hexagonal RbZnSb in P6₃/mmc was studied in r2SCAN+rVV10, where its net magnetization equals 0.00 μB/atom.
Rh2FeAl in Fm-3m was studied in r2SCAN, where its net magnetization equals 1.13 μB/atom.
monoclinic NaC₄O₃N₂H₄Br in C2/c was studied in r2SCAN, where its net magnetization equals 0.00 μB/atom.
Within r2SCAN+rVV10, Au2MoS4 in I-4 is found to have a net magnetization of 0.00 μB/atom.
Within r2SCAN, monoclinic Cu₂IrO₅ in C2/c is found to have a net magnetization of 0.08 μB/atom.
Within rev-vdW-DF2, monoclinic SiTeSe in P2₁/m is found to have a net magnetization of 0.00 μB/atom.
cubic NiGe in P2₁3 was studied in r2SCAN, where its net magnetization equals 0.00 μB/atom.
tetragonal LaIrSi in P4/nmm was studied in r2SCAN+rVV10, where its net magnetization equals 0.00 μB/atom.
Sr4BiSbTe in I212121 was studied in r2SCAN+rVV10, where its net magnetization equals 0.00 μB/atom.
Zr5Co5Bi3 in R3m was studied in r2SCAN, where its net magnetization equals 0.15 μB/atom.
Within r2SCAN, BaCu4O5 in Pmma is found to have a net magnetization of 0.00 μB/atom.
Within PBEsol, tetragonal La₄CoFeTi₂Ge₂N₆ in P-4m2 is found to have a net magnetization of 0.00 μB/atom.
monoclinic MgTeO₄ in P2₁/c was studied in r2SCAN+rVV10, where its net magnetization equals 0.00 μB/atom.
trigonal Ca₂TiF₆ in P-3m1 was studied in r2SCAN+U (remark: the magnetic order is undecided), where its net magnetization equals 0.00 μB/atom.
MgPdV2O6 in P1 was studied in r2SCAN+U, where its net magnetization equals 0.20 μB/atom.
monoclinic LaY₂P₃ in P2₁/m was studied in r2SCAN+rVV10, where its net magnetization equals 0.00 μB/atom.